Computed values

With r2SCAN, we obtain for a-SiO2/a-InGaZnO4 interface with a nearby oxygen vacancy (5.9 Å into the amorphous SiO2 from interface 2, total charge 0, reaction: Si-Si + a free H atom → Si• + H-Si, or a bridge of H) (remark: one path at one site in one model; not checked against measurements) an energy of the transition state relative to the neutral site alone and a free H atom of -0.07 eV.
With LAK on r2SCAN geometries, we obtain for cubic SiC (3C, F-43m) with 6.25% of the carbon atoms replaced by phosphorus (3.0×10²¹ cm⁻³) (periodic array of neutral dopants, at the undoped r2SCAN lattice, no spin-orbit coupling) (remark: the same calculation in HSE06 missed its lab check) an optical effective mass (undoped host with as many electrons in rigid bands) of 0.419 m_e and a unscreened plasma energy (undoped host with as many electrons in rigid bands) of 3.15 eV.
Calculations on an O atom (bonded to 1 Ga and 2 Zn; 2.93 Å from the defect) at interstitial H (charge -1; as H on metal; nearest metals Zn at 1.6 Å, In at 2.0 Å, Zn at 2.5 Å, Zn at 2.5 Å and Ga at 3.0 Å) in amorphous InGaZnO4 with r2SCAN (remark: not checked against measurements; a learned potential made the glass; usually not the lowest form at this charge; without the cell's charged background, about 0.2 eV higher per unit of positive charge; with the core hole its sign may differ) yield an initial-state O 1s binding-energy shift (relative to its element's mean in the defect-free film) of -0.30 eV and an initial-state O 1s binding-energy shift (relative to the same atom without the defect) of -0.23 eV.
Calculations on polar orthorhombic (Pca21) Hf0.5Zr0.5O2 with Sc on 6.25% of the cation sites and compensating vacancies on 1.56% of the O sites (clamped to the polar phase's (001) plane at -1% biaxial strain, in its own lowest orientation, one quasi-random Hf15Zr15Sc2O63 cell) with HSE06 on r2SCAN+rVV10 geometries (remark: not checked against measurements) yield an energy relative to the polar Pca21 film of 0.0 meV per formula unit.